Calculated properties

Compound & Symmetry & Functional & Remark & Excess enthalpy over a mechanical mixture of Pmm2 Ga$_3$BP$_4$ and Pmm2 In$_3$BP$_4$ [meV/atom] \\
\hline
InGa2BP4 & Pm & DFT-LDA & doubtful: it includes the strain energy of another functional's geometry & 17.64 \\